DFT results

Mo$_{5}$V$_{4}$Ti (No. 123) by r2SCAN → width of hyperbolic range 0.00 eV, mean interband ε2 from 800 to 2500 nm 36